DFT results

At the HSE level, Bi on Si's site next to interstitial Si in diamond cubic Si (Fd-3m) (charge 0, spin 1/2, about Cs symmetry, nucleus: Si with 4 Si at 2.35 to 2.43 Å, 3.24 Å from the atom with the most spin, mean of 2 alike) (remark: the isotropic part lacks core polarization) shows an isotropic ²⁹Si hyperfine parameter A_iso of -78.1 MHz and an axial spin-dipolar term b of the ²⁹Si A-tensor (A∥ = a_iso + 2b) of -1.62 MHz. According to r²SCAN on HSE06 geometries, the point defect Ag_{i} in beta-Si3N4 (No. 176) (charge -2, spin 1/2, about Cs symmetry, nucleus: Si with 4 N at 1.80 to 1.92 Å and 1 Si at 2.37 Å, with the most spin, mean of 2 alike) (remark: this charge is never the stable one; the isotropic part lacks core polarization) has an isotropic ²⁹Si hyperfine parameter A_iso of -163 MHz and an axial spin-dipolar term b of the ²⁹Si A-tensor (A∥ = a_iso + 2b) of -23.7 MHz. At the HSE level, S on C's site next to Ti on Si's site in 4H-SiC (P63mc) (4H polytype, charge +1, spin 1/2, on the quasi-cubic site of C and the quasi-cubic site of Si, about Cs symmetry, nucleus: Si with 4 C at 1.83 to 1.91 Å, 3.23 Å from the atom with the most spin, mean of 2 alike) (remark: not fully relaxed; the isotropic part lacks core polarization) shows an isotropic ²⁹Si hyperfine parameter A_iso of -11.4 MHz and an axial spin-dipolar term b of the ²⁹Si A-tensor (A∥ = a_iso + 2b) of -0.95 MHz. According to r²SCAN on HSE06 geometries, a nearest-neighbor La_{Zr}–H_{i} pair in O4 Si1 Zr1 (No. 141) (charge +1, spin 1/2, about C1 symmetry, nucleus: Si with 4 O at 1.60 to 1.68 Å, 1.68 Å from the atom with the most spin) (remark: this charge is never the stable one; the isotropic part lacks core polarization) has an isotropic ²⁹Si hyperfine parameter A_iso of 17.6 MHz and an axial spin-dipolar term b of the ²⁹Si A-tensor (A∥ = a_iso + 2b) of -0.49 MHz.